First-principles data

r²SCAN+rVV10 gives the reaction O-H* + SiH3(NSi2H6) → O-SiH3* + disilazane (first ligand exchange) on amorphous SiO2 with 4.1 OH per nm² (1.45 nm² cell) (remark: this method missed its lab check on barriers; one patch of a glass that a learned potential made) an activation energy from the adsorbed state of 0.59 eV, a relative energy of the transition state (zero = separated reactants) of -0.07 eV, a reverse barrier from the adsorbed products of 0.95 eV and an overall energy barrier including desorption (largest rise from any state to a later one) of 0.59 eV.
RPBE//r²SCAN+rVV10 predicts that the reaction SiH2* → SiH* + H* (decomposition of an adsorbed fragment; the group's H moves to a surface Si atom that is bonded to its site) bridging neighbouring atoms of two dimers in one row (Si and Si) on Si(001)-(2×1) with no spectator adsorbates around the reaction site (lateral cell area of 2.36 nm²) (remark: r2SCAN+rVV10 missed its lab check on barriers; the reference surface relaxed to a lower form) has a ΔE‡ of 0.79 eV and a reverse reaction barrier of 0.80 eV.
optB88-vdW//r²SCAN+rVV10 predicts that the reaction triazole → C2H2N3* + H* (by N-H scission, opening one of the surface's Si-N bonds; triazole = 1,2,4-triazole) on amorphous Si₃N₄ film surface with NH₂ and NH site densities of 4.3 and 4.3 nm⁻², respectively (slab cell with a surface area of 1.16 nm²) (remark: r2SCAN+rVV10 missed its lab check on barriers; a lower path may exist; an unconfirmed saddle; its edge-sharing tetrahedra may be unusually reactive; one patch of a glass that a learned potential made; the slab has a lower form) has an activation barrier from the adsorbed state of 0.88 eV and a ΔETS (vs. separated reactants) of -0.25 eV.
rev-vdW-DF2//r²SCAN+rVV10 predicts that the reaction SiH2Cl2(g) → SiH2Cl* + Cl* (dissociative adsorption) at the two atoms of one dimer (bare Si and bare Si) on Si(001)-(2×1):H with one Ge atom in the nearest like top-layer position not directly bonded to the reaction site, which is itself not part of the H coverage (lateral cell area of 2.36 nm²) (remark: r2SCAN+rVV10 missed its lab check on barriers) has an activation energy from the adsorbed state of 0.08 eV, a relative energy of the transition state (zero = separated reactants) of -0.32 eV, a reverse reaction barrier of 1.86 eV and a max(Ej − Ei) over all states i and later states j of the reaction path of 0.08 eV.